Simulation summary

* Cs2AmBr6 [P-3m1, trigonal]: r2SCAN+rVV10 shifted to the HSE06 gap ordinary-ray index of refraction at a wavelength of 589 nm 1.62, index of refraction along c at a wavelength of 589 nm 1.96